First-principles data

We ran PBEsol ΔSCF on r2SCAN geometries on a Ta atom (bonded to 5 O at 1.83 to 2.14 Å; 2.4 Å from the defect's centre; 3.3 Å into the amorphous Ta2O5 from the electrode's outer plane) at an O vacancy (1.9 Å into the amorphous Ta2O5 from the electrode's outer plane) in a stack of TiN(001)/a-Ta2O5/TiN(001) stack with 5.2 extra O atoms per nm² (remark: atoms' shifts narrowly missed their lab check; one small model of the interface; a lower structure may be missing; the oxide's binding energies are probably too high) and found that its difference of the Ta 4f binding energy from that of gaseous TaF5 (the solid's counted from the Fermi level, and the gas's from the vacuum level) is -10.14 eV.